At the DFT-PBEsol level, the band of the wag of BH2 bonded to Si (one mode per cell) at the reacting site after the step BH3(g) → BH2* + H* (at an adatom and the nearest rest atom (bare Si and bare Si)) on clean Si(111)-2×2 with adatoms (A_cell = 1.5 nm²) (remark: not checked against measurements; the product may have lower forms) shows an infrared intensity per cell for polarization perpendicular to the surface of 4.6 km/mol.